Computed values

- RhCu (Cmmm): PET-OMat-S (machine-learned potential) (remark: without LO-TO splitting) maximum zone-center phonon frequency (no LO-TO splitting) 245 cm^-1
- Ti₄GaC₂Bi (P6̄m2): PET-OMat-S (machine-learned potential) lowest optical phonon frequency at Γ (imaginary shown as negative) 63.71 cm^-1